Simulation summary

According to HSE12s, GaAuNi$_{2}$ [P4/mmm] (+2.4% biaxial strain in the (001) plane) has a DOS within ~0.2 eV of E$_{F}$ of 0.199 states/eV per atom, a Fermi-surface average of v$_{F}$ of 5.340 10⁵ m/s, an elastic strain energy of 7.089 meV per atom and a ⟨σ$_{∥}$⟩ (tension positive) of 3.377 GPa.
At the LDA level, AuPtY$_{2}$ [Fm$\bar{3}$m] shows a DOS within ~0.2 eV of E$_{F}$ of 0.674 states/eV per atom and a Fermi-surface average of v$_{F}$ of 5.658 10⁵ m/s.
At the r²SCAN+rVV10 level, AuFe$_{4}$Nb [F$\bar{4}$3m] (on the lattice of ZrFe4Au) shows a DOS within ~0.2 eV of E$_{F}$ of 0.827 states/eV per atom, a spin polarization around the Fermi energy of -39.63 % and a largest atomic spin magnetic moment of 2.712 μ_B.
At the HSE06 level, HfPtNi2 [P4/mmm] shows a DOS within ~0.2 eV of E$_{F}$ of 0.199 states/eV per atom, a Fermi-surface average of v$_{F}$ of 3.488 10⁵ m/s, a G$_{VRH}$ of 100.2 GPa, a Hill-averaged Young's modulus of 259.5 GPa, a second-order elastic constant C$_{11}$ of 339.0 GPa and a second-order elastic constant C$_{12}$ of 156.0 GPa.
According to HSE06, Pb3Ge5 [Amm2] (+1.5% biaxial strain in the (010) plane) has a DOS within ~0.2 eV of E$_{F}$ of 0.145 states/eV per atom, an elastic strain energy of 3.033 meV per atom and a ⟨σ$_{∥}$⟩ (tension positive) of 1.177 GPa.
According to WC, SnSi3 [Pmma] (-3% uniaxial strain along [001]) has a DOS within ~0.2 eV of E$_{F}$ of 0.120 states/eV per atom.
According to HSE03, GeSn$_{6}$C [P3m1] has a DOS within ~0.2 eV of E$_{F}$ of 0.237 states/eV per atom.
At the r²SCAN+SOC level, Zr$_{2}$C [P$\bar{3}$1m] shows a DOS within ~0.2 eV of E$_{F}$ of 0.950 states/eV per atom.
According to r2SCAN, Mo$_{2}$Ti$_{3}$ [R$\bar{3}$m] (+2% biaxial strain in the (0001) plane, other dimensions held) has a DOS within ~0.2 eV of E$_{F}$ of 1.192 states/eV per atom, an elastic strain energy of 14.78 meV per atom and a ⟨σ$_{∥}$⟩ (tension positive) of 6.969 GPa.
According to LDA, RuPtW [P4/nmm] has a DOS within ~0.2 eV of E$_{F}$ of 0.595 states/eV per atom.
According to PBEsol+SOC, FeGeN$_{2}$ [P6$_{3}$/mmc] has a DOS within ~0.2 eV of E$_{F}$ of 0.442 states/eV per atom, a largest atomic spin magnetic moment of 1.546 μ_B and a max. abs. orbital moment on a single atom of 0.007 μ_B.
At the HSE06 level, Zr3MoPd2Si3 [Amm2] shows a DOS within ~0.2 eV of E$_{F}$ of 0.355 states/eV per atom.
At the HSE06 level, Al$_{4}$Si [I4/m] shows a DOS within ~0.2 eV of E$_{F}$ of 0.373 states/eV per atom.
According to r²SCAN+D3(BJ), YVOSe2 [C2/m] (at 5 GPa) has a DOS within ~0.2 eV of E$_{F}$ of 0.106 states/eV per atom, a spin polarization around the Fermi energy of 82.39 % and a largest atomic spin magnetic moment of 1.889 μ_B.
At the r2SCAN level, BaSi$_{2}$ [P6/mmm] (-1% uniaxial strain along [11-20]) shows a DOS within ~0.2 eV of E$_{F}$ of 0.581 states/eV per atom, a Fermi-surface average of v$_{F}$ of 5.868 10⁵ m/s, an elastic strain energy of 0.276 meV per atom and an applied uniaxial stress (σ > 0 for tension) of -0.411 GPa.
At the PBEsol level, CaIn3 [Pm-3m] shows a DOS within ~0.2 eV of E$_{F}$ of 0.439 states/eV per atom, a Fermi-surface average of v$_{F}$ of 9.627 10⁵ m/s, a G$_{VRH}$ of 25.01 GPa, a Hill-averaged Young's modulus of 62.93 GPa, a second-order elastic constant C$_{11}$ of 70.73 GPa and a second-order elastic constant C$_{12}$ of 29.66 GPa.